We ran r2SCAN on Cs2FeF5 [P4/mmm] and found that its volume is 21.7 Å³/atom.
We ran rMS-RPBEl on MoZrTi2O8 [P422] (at 4.5 GPa) and found that its magnetic moment is 0.17 μB/atom.
When trigonal GeSi₃C₃Sn [P3m1] is calculated with PBEsol+SOC, the theoretical band gap is 0.00 eV.
We ran HSE06+D3(BJ) on trigonal HfSnS₄ [P3̄m1] (with the lattice vectors of HfTiS₄) (remark: doubtful) and found that its hole mass (harmonic mean over directions) is 1.836 m_e.
We ran LAK on cubic InAt [Fm3̄m] and found that its electron effective mass is 0.25 m_e.
We ran r2SCAN on cubic potassium manganese chloride (KMnCl₃) [Pm3̄m] (under biaxial strain of -3% in the (111) plane) and found that its largest spin moment on one atom is 4.450 μB, its energy relative to the unstrained cell is 9.536 meV/atom and its mean in-plane stress, positive in tension is -2.122 GPa. Experimentally, unstrained KMnCl3 (β, Pnma) has an ordered moment of 3.78 μB (for Mn, spiral magnetic structure).
When tetragonal SrRh₂SiGe [P4/nmm] is calculated with PET-MAD-S 1.6 (machine-learned potential), the lowest optical phonon at the zone centre (negative if imaginary) is 72.70 cm⁻¹.
When orthorhombic SrCuO₂ [Cmmm] is calculated with PBEsol, the lowest optical phonon at the zone centre (negative if imaginary) is 99.60 cm⁻¹.
When orthorhombic Hf₂W₂N₃ [Imm2] is calculated with MACE-MPA-0 (machine-learned potential), the shear modulus (Hill average) is 97.53 GPa, the Young's modulus (Hill average) is 260.2 GPa, the Poisson's ratio (Hill average) is 0.334, the longitudinal speed of sound in a polycrystal is 5.115 km/s, the transverse speed of sound in a polycrystal is 2.554 km/s and the elastic Debye temperature is 371.0 K.
We ran PBEsol+DMFT on rhombohedral Hf₅Cr₂N₃ [R3̄m] and found that its largest lasting moment of a d shell in the paramagnet is 3.614 μB and its largest instantaneous moment of a d shell is 3.866 μB.
When trigonal Nb₃CrAl₂B₂ [P3m1] is calculated with RPA@r²SCAN (remark: doubtful: it includes the strain energy of another functional's geometry), the formation energy is -0.36 eV/atom.
When rhombohedral Al₆N₅Sb [R3] is calculated with HSE06, the bulk modulus is 152 GPa.